Within HSE06, Ni on Mo's site beside an adatom of H in free-standing monolayer 2H-MoS2 is found to have a favored charge state with the Fermi energy at the gap centre of 0.00 e, a highest stable charge state of 1 e and a most negative thermodynamically stable charge of -1 e. the aqueous equilibrium [Cu(C3H4N2)2(H2O)4]²⁺ ⇌ [Cu(C3H4N2)2(OH)(H2O)2]⁺ + H2O + H⁺ (ligand, in any protonation state: pyrazole) was studied in ωB97M-V/SMD//B3LYP-D4 with 12 explicit outer waters (remark: this method missed its lab check; the method's mean absolute error on like measurements is 1.6 log units), where its negative base-10 logarithm of the acid dissociation constant at 25 °C equals 7.4 and its ΔG°_rxn(25 °C) equals 42.4 kJ mol⁻¹. one Pt atom adsorbed on the Ta(110) slab with an applied equibiaxial tensile strain of 3% was studied in r2SCAN+rVV10 (remark: this method missed its lab check on metal adatoms; the program warned about an electronic state), where its adatom binding energy relative to the free atom (negative = bound) equals -7.588 eV. Within r2SCAN, I interstitial migration in tetragonal AlTiN2 in No. 141 (at rest I takes a site of N and pushes that atom out, at the highest saddle for diffusion in three dimensions, I next to 4 N and 2 Al and 2 Ti, host Al displaced off the lattice sites) is found to have a ħω of I (softer of two modes perpendicular to the path, fixed host) of 27 meV and a ħω of I (stiffer of two modes perpendicular to the path, fixed host) of 37 meV. Within B2GP-PLYP-D3(BJ)//ωB97X-D3(BJ), the gas-phase dissociative ionization e⁻ + CoFCl(tmeda) → CoCl(tmeda)⁺ + F + 2 e⁻ (tmeda: tetramethylethylenediamine) (remark: not checked against measurements) is found to have an E_th (thermochemical, 0 K) of 10.59 eV. The ligand transfer F* + Si(CH3)3(NMe2) → NMe2* + SiF(CH3)3, which hands NMe2 to a top Hf atom (originally bonded to 6 F) on amorphous HfF4 (1.39 nm² cell) was studied in HSE06-D3(BJ)//r2SCAN+rVV10 (remark: r2SCAN+rVV10 missed its lab check on barriers; one site of one small amorphous model), where its ΔE‡ relative to the adsorbed state equals 1.38 eV, its transition state energy with respect to the separated reactants equals -0.18 eV, its reverse activation barrier relative to the adsorbed products equals 0.79 eV and its E_a,overall (largest rise from any state to a later one, incl. desorption) equals 1.38 eV. The (C_O–K_i) defect complex in α-quartz SiO2 (charge +1, spin 1, about C1 symmetry, nucleus: K with 6 O at 2.43 to 2.85 Å and 1 C at 2.75 Å, part of the defect, 2.75 Å from the atom with the most spin) was studied in HSE06 (remark: the isotropic part lacks core polarization), where its ³⁹K hyperfine coupling, principal component smallest in absolute value equals 5.24 MHz, its ³⁹K hyperfine tensor eigenvalue middle in magnitude equals 5.34 MHz and its ³⁹K hyperfine coupling, principal component largest in absolute value equals 8.57 MHz. Ru(EtCp)2 adsorbed on Ru(0001) precovered with 7.5 CO per nm² (1.59 nm² cell) was studied in rev-vdW-DF2, where its nearest-neighbour C_ads–Ru_surf distance equals 2.29 Å, its maximum C-C bond length within the adsorbate equals 1.53 Å, its longest Ru–C bond in the adsorbed species equals 2.22 Å and its C-H bond length of the adsorbed species equals 1.14 Å. an isolated Pt adatom on a 1T-PtSe2 monolayer was studied in rev-vdW-DF2 (remark: the same calculation in r2SCAN+rVV10 missed its lab check on barriers), where its E_d (hopping, easiest direction) equals 0.086 eV. An In atom (neighbours O at 2.08, 2.16, 2.17, 2.17, 2.32 and 2.32 Å; nearest metal Ga at 3.02 Å; 3.78 Å from the defect) at interstitial H (charge +1; as a hydroxyl; nearest metals In at 2.4 Å, Ga at 2.4 Å, Ga at 2.5 Å, In at 2.6 Å and In at 3.8 Å) in indium gallium oxide (amorphous, 1 In per 1 Ga) was studied in HSE06 ΔSCF on r2SCAN geometries (remark: not checked against measurements; a learned potential made the glass; without the cell's charged background, about 0.2 eV higher per unit of positive charge), where its ΔE_B(In 3d) with respect to the pristine-film In average equals 0.16 eV. Within r2SCAN on HSE06 geometries, Zn on La's site in hexagonal La2O3 in P-3m1 (charge -2, spin 1/2, about Cs symmetry, nucleus: La with 7 O at 2.38 to 2.74 Å, 5.51 Å from the atom with the most spin, mean of 2 alike) (remark: this charge is never the stable one) is found to have a spin-up minus spin-down electron count in the atom's Voronoi cell of 0.004 electrons. HI adsorbed on the Al/Cu-terminated (101) surface of θ-CuAl2 was studied in detailed balance with unit sticking on rev-vdW-DF2 (remark: this method missed its lab check on binding energies; some starts fell apart, so it may be short-lived), where its lg(k_des/s⁻¹) at T = 200 °C equals 11.7, its lg(k_des/s⁻¹) at T = 300 °C equals 12.1 and its lg(k_des/s⁻¹) at T = 400 °C equals 12.3.